1. Ba-doped polar orthorhombic HfO2 (Pca2₁) with Ba on 3.12% of cation sites and charge-compensating vacancies on 1.56% of O sites, (001)-oriented film at -2% epitaxial strain, biaxial, one Hf31BaO63 special quasirandom structure, uniform switching in which polar layers become spacers and vice versa: DFT (LDA) (remark: the same calculation in r2SCAN+rVV10 missed its lab check; real films switch at far lower fields) intrinsic coercive field from the path's steepest slope (forward) 16.6 MV/cm, intrinsic coercive field from the path's steepest slope (backward) 14.1 MV/cm
2. Ge-doped In2O3 (Ia-3, 6.25% of In sites substituted, 1.9×10²¹ cm⁻³), neutral dopants periodically arranged on sites of symmetry -3 with 6-fold oxygen coordination, undoped lattice constants from r2SCAN, SOC omitted: LAK on r2SCAN geometries (remark: the same calculation in HSE06 missed its lab check; another form is close in energy, and other methods may prefer it) rise of the absorption edge (undoped host with as many electrons in rigid bands) 1.680 eV, optical effective mass (undoped host with as many electrons in rigid bands) 0.463 m_e, unscreened plasma energy (undoped host with as many electrons in rigid bands) 2.39 eV
3. the second intermediate in the aqueous cleavage of the Si-O bond of SiF3-OB(OH)2 (a cluster model of borosilicate glass) by water (helped by H3PO4), 3 further explicit waters, etchant at 1 mol/L, associative path; at this point: adduct: ωB97M-V/SMD//B3LYP-D4 Si-O Wiberg bond order (bond to the leaving group) 0.64, intrinsic atomic orbital charge on the central Si 2.02 e, intrinsic atomic orbital charge on the leaving O -0.87 e
4. AlHBr2* → AlBr2* + H* on the Al-terminated Al3Ti(110) surface: rev-vdW-DF2 Al-H distance in the transition state (breaking bond) 2.84 Å, magnitude of the transition state's imaginary frequency (rigid slab) 482 cm-1, net Bader charge on the adsorbate in the transition state -1.44 e, zero-point correction to the forward barrier -0.07 eV
5. freestanding (001)-oriented tetragonal ZrO2 (P42/nmc) thin film with a thickness of 6 cation layers, H2O adsorbed on both surfaces at 4 per 26 Å² each, indexed to lattice parameters 3.6, 3.6 and 5.2 Å: r2SCAN+rVV10 (remark: not checked against measurements; it may have no barrier to the lower form; only metastable) mean Bader charge of H2O bound to no cations (at the surface) 0.00 e, mean bond length of H2O bound to 2 cations (at the surface) 2.46 Å, mean Bader charge of H2O bound to 2 cations (at the surface) -0.02 e
6. surface reaction SiH2Br2_ads → SiHBr2_ads + H_ads on C54-type TiSi2(131) terminated by both Si and Ti atoms (axis convention a < b < c): harmonic transition-state theory on optB88-vdW//rev-vdW-DF2 (remark: the same calculation in rev-vdW-DF2 missed its lab check on barriers; an adsorbate has partly split; the barrier may be too low, as DFT didn't follow the whole path; it probably has a faster way to split) log10 of the forward rate constant in s⁻¹ (200 °C) 9.5, log10 of the forward rate constant in s⁻¹ (300 °C) 10.2, log10 of the forward rate constant in s⁻¹ (400 °C) 10.7
7. the gas-phase dissociation SiHFBr2 → SiHFBr + Br: CCSD(T)//ωB97X-D3(BJ) (remark: not checked against measurements) bond dissociation energy at 0 K 4.05 eV
8. ordinary oxygen site in the vicinity of the interface of amorphous HfO2 on amorphous In3GaZn2O8, 3.9 Å into the amorphous In3GaZn2O8 from interface 2, total charge +1, reaction: O-H → H on another O, sought towards the channel's middle: r2SCAN + transition-state theory with a kT/h prefactor (remark: one path at one site in one model; the products have a lower arrangement; not checked against measurements) log10 of the zero-point-corrected reverse rate per second (at 125 °C) 1.3, log10 of the zero-point-corrected reverse rate per second (at 400 °C) 6.3